Simulation summary

| Formula | Case | Method | Partial charge of the reacting W atom at the transition state from Bader analysis [e] | Partial charge of the reacting S atom at the transition state from Bader analysis [e] | Partial charge of the reacting Si atom at the transition state from Bader analysis [e] | Partial charge of the reacting I atom at the transition state from Bader analysis [e] |
|---|---|---|---|---|---|---|
| W(110) (clean surface) | reaction [S]* + SiH2I2 → I* + [S]SiH2I* at a full inhibitor layer of butanethiol (bound by BuSH → C4H9* + S* + ½ H2; 2.7 per nm²), surface cell area 1.48 nm² | r2SCAN+rVV10 | 0.14 | -0.97 | 2.04 | -0.27 |